Computed values

Task: estimate the r²SCAN result for a (101̄1)-oriented Ba1 Cu2 Pd3 surface in P6/mmm (outermost layer Cu, subsurface Pd).
Answer: E_vac − E_F 4.17 eV

Q: What does r²SCAN give for the (10-11) surface of Mg4PdAu3 in R-3m (ending in half a plane of Au over Mg, Au, Mg and Pd)?
A: The E_vac − E_F is 3.88 eV.

Q: What does r²SCAN give for a (101̄1)-oriented Ba1 Si1 Zn1 surface in P6₃/mmc (outermost layer a half layer of Ba, subsurface Zn)?
A: The E_vac − E_F is 2.34 eV.

Task: estimate the r²SCAN result for a (011)-oriented Ba1 Ca14 Mg1 surface in Amm2 (outermost layer 4 Ca, subsurface BaCa₃).
Answer: E_vac − E_F 2.89 eV

Q: What does r²SCAN give for the (100) surface of Ca2MnGaO5 in Ima2 (ending in Ca over O)?
A: The E_vac − E_F is 2.86 eV.

Task: estimate the r²SCAN result for a (111)-oriented Pt2 Sr1 surface in Fd3̄m (outermost layer Sr, subsurface 3 Pt).
Answer: E_vac − E_F 2.02 eV

Q: What does r²SCAN give for a (010)-oriented La1 Si5 surface in C2/m (outermost layer La1 Si5, subsurface La1 Si5)?
A: The E_vac − E_F is 4.14 eV.

Q: What does r²SCAN give for a (213̄0)-oriented Mn12 P7 Sm2 surface in P6̄ (outermost layer Mn, subsurface P (out of MnP), Mn (out of MnP) and Mn)?
A: The E_vac − E_F is 3.31 eV.

Task: estimate the r²SCAN result for a (101̄1)-oriented Fe1 S6 Ta3 surface in P6₃22 (outermost layer S, subsurface S, Ta, S and Fe).
Answer: E_vac − E_F 4.69 eV

Task: estimate the r²SCAN result for a (022̄1)-oriented B6 Co12 Nd1 surface in R3̄m (outermost layer 2 Co, subsurface Co₂B).
Answer: E_vac − E_F 4.78 eV

Q: What does r²SCAN+rVV10 give for a (101̄2)-oriented Ag1 Au1 Ba2 P2 surface in P6̄m2 (outermost layer AgP, subsurface 2 Ba)?
A: The E_vac − E_F is 2.74 eV.

Task: estimate the r²SCAN result for a (001)-oriented S5 Ta3 surface in P1 (outermost layer S, subsurface S and Ta).
Answer: E_vac − E_F 5.52 eV